Calculated properties

With MACE-MPA-0+D3(BJ) (machine-learned potential), we obtain for BaSrZrTiO6 in #216 (remark: doubtful: the cell and its end members may not have kept one structure) an excess enthalpy over a mechanical mixture of I4mm BaSrTi2O6 and I4mm BaSrZr2O6 of 1.869 meV/atom.